{"compound": "Ti3SnO8", "space_group": "R-3", "method": "HSE03", "theoretical bandgap [eV]": 2.76}
{"compound": "In4Al3GaO12", "space_group": "R3", "method": "PBE", "volume per atom [Å3/atom]": 10.8}